DFT results

InGaAsSb (R3m), +2.4% biaxial strain in the (0001) plane by PBE (remark: without LO-TO splitting) => top optical phonon 200 cm-1
CdZn3O4 (P-43m) by MACE-MPA-0+D3(BJ) (machine-learned potential) (remark: without LO-TO splitting) => top optical phonon 502 cm-1